Calculated properties

According to r²SCAN+rVV10 with HSE06 band edges, a cubic SrS(100)/tetragonal GeO₂(100) heterostructure, lattice match 3 has a valence band discontinuity ΔEv (positive if higher in SrS) of 3.78 eV and a conduction band discontinuity ΔEc (positive if higher in SrS) of 3.44 eV.